DFT results

Formula; Functional; Cr-Br bond distance, center to ligand [Å]; Intrinsic atomic orbital partial charge on the central chromium [e]; q(Cr) of the central atom from Bader analysis [e]
gaseous CrBr2; PBE0-D3(BJ); 2.313; 1.03; 1.19